| compound | symmetry | case | functional | frequency below which heat is carried (50%) [cm-1] | frequency below which heat is carried (90%) [cm-1] |
|---|---|---|---|---|---|
| Ga1 In1 O3 | R-3, no. 148 | temperature: 600 K | r2SCAN | 65 | 203 |
| Rh1 Te1 Y1 | F-43m, no. 216 | temperature: 600 K | r2SCAN | 72 | 120 |
| Ir1 O6 Sc3 | R-3, no. 148 | temperature: 600 K | r2SCAN | 73 | 228 |
| As2 Eu3 S8 | R-3c, no. 167 | temperature: 300 K | r²SCAN+rVV10 | 29 | 126 |
| Ti2InN MAX phase | - | temperature: 600 K | r2SCAN | 107 | 219 |
| Ge1 Ir1 Se1 | P21, no. 4 | temperature: 600 K | r2SCAN | 65 | 120 |
| N2 S1 Th2 | P-3m1, no. 164 | temperature: 600 K | r2SCAN | 64 | 138 |
| B2 Ce1 Cr1 O6 | R-3, no. 148 | temperature: 300 K | r²SCAN+U | 64 | 248 |
| Sc2Te3 | Fddd | at 300 K | r²SCAN+rVV10 | 35 | 82 |
| SrAg2V4O12 | P4/nbm | at 300 K | r2SCAN | 46 | 240 |
| F6 Fe1 Mg2 | P42/mnm, no. 136 | temperature: 300 K | r²SCAN+U | 100 | 247 |
| Dy2 O1 S2 | P21/c, no. 14 | temperature: 600 K | r2SCAN | 44 | 135 |
| Cr4 In1 Mn1 S8 | F-43m, no. 216 | temperature: 600 K | r2SCAN | 52 | 148 |
| Ce2AuP2O | P-1 | at 600 K | r2SCAN | 34 | 105 |
| Ga1 Te1 | R3m, no. 160 | temperature: 600 K | r²SCAN+rVV10 | 43 | 75 |
| KScS2 | R-3m | at 600 K | r2SCAN | 94 | 232 |
| CoPtF6 | P-31c | at 300 K | r²SCAN+U | 55 | 155 |
| chalcopyrite BeSnP2 | - | temperature: 300 K | r2SCAN | 61 | 102 |
| Ba1 S4 Y2 | Cmcm, no. 63 | temperature: 300 K | r²SCAN+rVV10 | 48 | 147 |
| SrNiTeO6 | P312 | at 600 K | r²SCAN+U | 79 | 215 |
| Ba1 Ga1 Ge1 H1 | P3m1, no. 156 | temperature: 300 K | r2SCAN | 62 | 119 |
| Ca1 P2 Sr1 Zn1 | Cmc21, no. 36 | temperature: 300 K | r2SCAN | 49 | 134 |
| Na1 O6 Sb1 Sr3 | R-3c, no. 167 | temperature: 300 K | r2SCAN | 61 | 161 |
| MgGeP2 | P-4m2 | at 600 K | r2SCAN | 72 | 152 |
| kyawthuite (BiSbO4) | C2/c | at 300 K | r2SCAN | 49 | 310 |
| half-Heusler LiZnP | - | temperature: 300 K | r2SCAN | 59 | 100 |
| Ba2 O6 Se1 Sr1 | Fm-3m, no. 225 | temperature: 300 K | r2SCAN | 87 | 228 |
| MoF3 | R-3c | at 600 K | r²SCAN+U | 65 | 258 |
| RbCrV2O7 | P2/c | at 300 K | r²SCAN+U | 62 | 304 |
| O5 Sr1 V2 | Pmmn, no. 59 | temperature: 600 K | r²SCAN+U | 70 | 505 |
| CuMnIn2Te4 | I-42m | at 300 K | r²SCAN+rVV10 | 27 | 72 |
| Ba4PtTi2O10 | Cmce | at 600 K | r2SCAN | 53 | 429 |